formula	method	r_Zr–H (new bond in product 1) [angstrom]	Mayer bond order between the newly bonded Zr and H atoms in the first product	net atomic charge of Zr in the first product by Hirshfeld partitioning [e]	distance between the newly bonded Al and N atoms in the second product [angstrom]	Mayer's bond order for the new aluminum-nitrogen bond in the second-listed product	Hirshfeld charge on Al in the second product [e]
gas-phase ligand metathesis Zr(N(CH3)2)4 + AlH3 → ZrH(N(CH3)2)3 + AlH2(N(CH3)2)	ωB97X-D3(BJ)	1.90	0.96	0.57	1.77	1.20	0.49